Simulation summary

At the r²SCAN level, In on Ga's site in GaAl3P4 (space group P-43m) (an ordered alloy) shows a Bader charge on In for defect charge state q = 0 of 0.95 e.